r2SCAN predicts that ordered AgInTe0.5S1.5 in C2, monoclinic has a density of 5.20 g/cm³, an energy above competing phases of 21 meV/atom and a cohesive energy of 3.22 eV/atom.

r2SCAN gives Pd2 Ta1 in Immm, orthorhombic a density of 14.03 g/cm³, an energy above competing phases of -11 meV/atom, a cohesive energy of 5.84 eV/atom and a states at Fermi level of 0.57 per eV per atom.

r2SCAN predicts that La4 O12 Ti3 in R-3, rhombohedral has a density of 6.32 g/cm³, an energy above competing phases of 9 meV/atom and a cohesive energy of 7.01 eV/atom.

r2SCAN gives orthorhombic cadmium diphosphide a density of 4.13 g/cm³, an energy above competing phases of -45 meV/atom and a cohesive energy of 2.82 eV/atom. Experimentally, CdP2 (Pna21) has a density of 4.19 g/cm³ (α, single crystal, directly measured density).

r2SCAN gives Ba2 Lu1 O4 in I4/mmm, tetragonal a density of 6.96 g/cm³, an energy above competing phases of 48 meV/atom, a cohesive energy of 5.81 eV/atom and a states at Fermi level of 0.61 per eV per atom.

r2SCAN predicts that Mn2 P2 Ra1 in I4/mmm, tetragonal has a density of 5.94 g/cm³, an energy above competing phases of -243 meV/atom and a cohesive energy of 3.94 eV/atom.

r2SCAN gives Ni2 Sb1 Te1 in P-6m2, hexagonal a density of 8.60 g/cm³, an energy above competing phases of 42 meV/atom, a cohesive energy of 3.73 eV/atom and a states at Fermi level of 0.59 per eV per atom.

optB86b-vdW gives SnTe2 in P-3m1 a density of 6.65 g/cm³, an energy above competing phases of 67 meV/atom and a states at Fermi level of 0.55 per eV per atom.

r2SCAN gives Pd4 Sc5 Si6 in Immm, orthorhombic a density of 5.46 g/cm³, an energy above competing phases of -55 meV/atom, a cohesive energy of 5.30 eV/atom and a states at Fermi level of 0.30 per eV per atom.

r2SCAN+rVV10 predicts that N5 Ti4 in I4/m, tetragonal has a density of 4.77 g/cm³, an energy above competing phases of 45 meV/atom, a cohesive energy of 6.64 eV/atom and a states at Fermi level of 0.22 per eV per atom.

r2SCAN+rVV10 gives V3Mn4Al in Pmmm a density of 6.21 g/cm³, an energy above competing phases of 10 meV/atom, a cohesive energy of 4.34 eV/atom and a states at Fermi level of 0.36 per eV per atom.

r2SCAN predicts that Ge2 Mn1 Ni3 in P21/m, monoclinic has a density of 8.29 g/cm³, an energy above competing phases of 28 meV/atom, a cohesive energy of 4.43 eV/atom and a states at Fermi level of 0.51 per eV per atom.

r2SCAN gives Co5 Ni7 in Cmmm, orthorhombic a density of 9.24 g/cm³, an energy above competing phases of 19 meV/atom, a cohesive energy of 4.66 eV/atom and a states at Fermi level of 0.79 per eV per atom.

r2SCAN predicts that Ir1 La5 S4 in I4/m, tetragonal has a density of 6.43 g/cm³, an energy above competing phases of 16 meV/atom, a cohesive energy of 5.95 eV/atom and a states at Fermi level of 0.89 per eV per atom.

r2SCAN+U predicts that As2 Cu2 Mn1 O8 in P-1, triclinic has a density of 4.86 g/cm³ and an energy above competing phases of 21 meV/atom.

r2SCAN gives Ba1 Cr1 N2 in P4/nmm, tetragonal a density of 6.01 g/cm³, an energy above competing phases of 211 meV/atom, a cohesive energy of 4.56 eV/atom and a states at Fermi level of 0.41 per eV per atom.

r2SCAN gives Ge6 Os7 Sc4 in Im-3m, cubic a density of 12.02 g/cm³, an energy above competing phases of 27 meV/atom, a cohesive energy of 6.10 eV/atom and a states at Fermi level of 0.83 per eV per atom.

r2SCAN+U predicts that Mn5 O12 V4 in C2/c, monoclinic has a density of 4.70 g/cm³.

r2SCAN predicts that Fe3 H1 Ni4 in I4/mmm, tetragonal has a density of 8.42 g/cm³, an energy above competing phases of 46 meV/atom, a cohesive energy of 4.42 eV/atom and a states at Fermi level of 0.45 per eV per atom.

r2SCAN gives Mn1 Mo2 S4 in C2/m, monoclinic a density of 5.20 g/cm³, an energy above competing phases of 40 meV/atom and a cohesive energy of 4.67 eV/atom.

r2SCAN predicts that Ba3Lu2In2O9 in R32 has a density of 7.44 g/cm³, an energy above competing phases of 33 meV/atom and a cohesive energy of 5.66 eV/atom.

r2SCAN+rVV10 gives Fe2Zn3 in I4/mmm a density of 7.90 g/cm³, an energy above competing phases of 41 meV/atom, a cohesive energy of 2.95 eV/atom and a states at Fermi level of 0.45 per eV per atom.

r2SCAN+rVV10 predicts that RaMgF4 in Cmcm has a density of 6.20 g/cm³, an energy above competing phases of 8 meV/atom and a cohesive energy of 5.17 eV/atom.

r2SCAN+rVV10 gives TeSe2 in P-3m1 a density of 5.76 g/cm³ and a cohesive energy of 2.64 eV/atom.